r²SCAN gives the calcium rhodium silicide Ca₃RhSi₃ (Cmcm) a nearest-neighbour bond length d(Rh–Si) of 2.48 Å, a minimum Si–Si interatomic distance of 2.52 Å and a nearest-neighbour bond length d(Ca–Si) of 2.99 Å. r2SCAN+rVV10 gives RaYbAgSe3 (Cmcm) an Ag 4d PDOS per atom integrated over occupied states of 9.8, an Ag 4d-band center vs. E_F (occupied states) of -3.87 eV, an Yb 5d PDOS per atom integrated over occupied states of 2.0, an Yb 4f PDOS per atom integrated over occupied states of 13.4, an Yb 4f-band center vs. E_F (occupied states) of -1.34 eV and a Se 4p PDOS per atom integrated over occupied states of 4.9. r²SCAN gives CaY2In3 (P4/mmm) a PDOS(E_F) of calcium 3d orbitals per eV per atom of Ca of 0.33, a PDOS(E_F) of yttrium 4d orbitals per eV per atom of Y of 1.03, a PDOS(E_F) of indium 5s orbitals per eV per atom of In of 0.038 and a PDOS(E_F) of indium 5p orbitals per eV per atom of In of 0.27. HSE06 predicts that SrInPaO5 (C2/c) has a calculated smallest direct gap of 4.51 eV, a calculated electronic band gap E_g with SOC included of 4.14 eV and a calculated minimum direct band gap with spin-orbit coupling of 4.25 eV. r2SCAN+U gives Ni₂CrTi₃(PO₄)₆ (R3) an E_form of -2.6 eV atom⁻¹. r²SCAN gives CuCm3SnS7 (P63) a formation energy relative to the convex hull of 0.0 meV/atom, an energy of cohesion of 4.87 eV atom⁻¹, a ρ of 7.13 g/cc, a total moment μ_tot of 7 μB per formula unit and a formation enthalpy with spin-orbit coupling of -1.582 eV atom⁻¹. r2SCAN+rVV10 gives C6H8O6 (P21) a mean Bader effective charge Q_B of C of 0.78 e, a mean Bader effective charge Q_B of H of 0.29 e and a mean Bader effective charge Q_B of O of -1.17 e. r²SCAN predicts that AgAu₆Bi intermetallic (P4/mmm) has an interband contribution to ε_2 at 0.5 eV of 88, an interband contribution to ε_2 at 0.75 eV of 72, an interband contribution to ε_2 at 1 eV of 62, an interband contribution to ε_2 at 1.25 eV of 33, an interband contribution to ε_2 at 1.5 eV of 27 and an interband contribution to ε_2 at 2 eV of 15. r²SCAN gives ordered Ga₀.₂₅Al₀.₇₅N (Cm) a mean Bader effective charge Q_B of Ga of 1.65 e, a mean Bader effective charge Q_B of Al of 2.49 e and a mean Bader effective charge Q_B of N of -2.28 e. r2SCAN+rVV10 predicts that the lanthanum tin nitride La₃SnN (P6₃/mmc) has an optical absorption per unit volume of a small spherical particle in water between 400 and 700 nm of 17 μm²/μm³ and an optical absorption per unit volume of a small spherical particle in water between 700 and 1350 nm of 7.5 μm²/μm³. r2SCAN+rVV10 predicts that C14H14Cl2CuN2O2 (P-1) has an opposite-spin valence band edge below the VBM of 0.04 eV and a spin splitting between the conduction band edges of 0.33 eV. r²SCAN predicts that Ti₇Ga₂ intermetallic (P-3m1) has a reflectivity for light of wavelength 450 nm of 53 %, a reflectivity for light of wavelength 550 nm of 54 %, a reflectivity for light of wavelength 633 nm of 52 % and a reflectivity for light of wavelength 650 nm of 52 %. r2SCAN+rVV10 gives C18H16N4O2S (P1) an energy separation between the two highest valence bands of 0.21 eV. r²SCAN predicts that the lutetium molybdenum selenide LuMo₆Se₈ (R-3) (remark: metallic, and in good metals electrons carry most of the heat) has a B/G ratio of 2.18, a P-wave velocity V_P of 4.19 km/s, a shear-wave speed c_s of 2.23 km/s, a Debye velocity of 2.49 km/s, a Debye characteristic temperature of 272 K and a κ_L,min of 0.65 W/m·K. HSE06 predicts that LaSbS₃ (P2₁/c) has a calculated energy band gap of 2.3 eV. r²SCAN gives the nickel iridium boride Ni₃IrB₂ (C2/m) a ρ × λ (worst axis) of 22.3 ×10⁻¹⁶ Ω m². r²SCAN predicts that Ta₆W intermetallic (R-3) has a DOS(E_F) (with SOC) of 1.07 per eV per atom and a cohesive energy with SOC of 7.55 eV atom⁻¹. HSE06 predicts that CuH4P2O6 (P21/c) has a maximum magnitude of the atomic-sphere moment μ(Cu) of 0.79 μB. r2SCAN shifted to the HSE06 gap predicts that the francium rubidium europium fluoride Fr₂RbEuF₆ (Fm-3m) has a direct absorption onset at α = 10 μm⁻¹ of 8.30 eV, an α_dir(589 nm) of 0.00 per μm and a photovoltaic efficiency limit of a 0.5 μm film from direct optical transitions of 0.0 %. r2SCAN+rVV10 predicts that V₂CTe₂ (R-3m) has a nearest-neighbour bond length d(V–C) of 2.12 Å and a nearest-neighbour bond length d(V–Te) of 2.71 Å. r²SCAN predicts that the scandium ruthenium carbide Sc₃RuC₃ (Cmcm) has an average Bader volume of Sc of 10.1 Å3, an average Bader volume of Ru of 20.7 Å3 and an average Bader volume of C of 14.6 Å3. r2SCAN shifted to the HSE06 gap predicts that Sr3VO6 (Cmc21) has a calculated absorption onset energy minus bandgap of 0.02 eV, a direct absorption onset at α = 10 μm⁻¹ of 2.38 eV, an α_dir(589 nm) of 0.00 per μm and a photovoltaic efficiency limit of a 0.5 μm film from direct optical transitions of 13.9 %. r²SCAN predicts that the lanthanum iridium germanide LaIr₃Ge₂ (P6/mmm) has a hyperbolic window width of 0.36 eV and a mean imaginary dielectric constant ε₂ due to interband transitions at wavelengths of 800 to 2500 nm of 24. r²SCAN predicts that the nickel cobalt telluride Ni₃Co₃Te₈ (R-3m) has an interband contribution to ε_2 at 3 eV of 11 and an interband contribution to ε_2 at 5 eV of 8.2. r²SCAN gives the samarium iridium germanide SmIrGe₂ (Immm) a ρ × λ (worst axis) of 51.9 ×10⁻¹⁶ Ω m². r2SCAN+U predicts that NaCo3(HPO4)2(PO4) (C2/c) has a net magnetization of 0.0 μB/atom. r²SCAN gives the scandium chromium carbide ScCrC₂ (P6₃/mmc) a scandium electric field gradient (V_zz) of -0.50 ×10²¹ V/m², an EFG asymmetry parameter η at the Sc site of 0.06, an absolute value of eQV_zz/h at the scandium nucleus of 2.64 MHz, a frequency of the uppermost Sc NQR line of 0.566 MHz, a chromium electric field gradient (V_zz) of -5.60 ×10²¹ V/m² and an EFG asymmetry parameter η at the Cr site of 0.23. r2SCAN+U predicts that the cerium americium oxide Ce₄AmO₉ (Imm2) has an E_form of -3.7 eV atom⁻¹. r2SCAN+rVV10 shifted to the HSE06 gap predicts that C₃₀H₁₂F₆N₂O₂S₄ (P-1) has a static index of refraction (electronic only) of 2.11, an optical permittivity ε_opt of 4.44, a Δn(λ → ∞) of 1.017, a Δn at 589 nm of 4.706, a direct absorption onset at α = 1 μm⁻¹ of 2.06 eV and a calculated absorption onset energy minus bandgap of 0.32 eV. r²SCAN gives Au₄Ga₂Bi₃ intermetallic (C2/m) an unscreened plasma energy of the conduction electrons of 5.84 eV, a minimum Drude plasma frequency over polarization directions of 5.50 eV, a lowest plasmon energy ħω_pl of 11.07 eV, a −ε′/ε″ (633 nm) of 0.71, an opaque-surface solar absorptance α_sol of 24 % and a fraction of daylight transmitted by a 10-nm-thick film of 15 %. r2SCAN+U predicts that CrOF3 (P41) has a m_e* in the ab plane of 9.8 m₀ and an effective mass of electrons along the crystallographic c axis of 9.9 m₀. r²SCAN gives Cu2NiGeS4 (C2) a mean Bader effective charge Q_B of Cu of 0.56 e, a mean Bader effective charge Q_B of Ni of 0.75 e, a mean Bader effective charge Q_B of Ge of 1.34 e and a mean Bader effective charge Q_B of S of -0.80 e.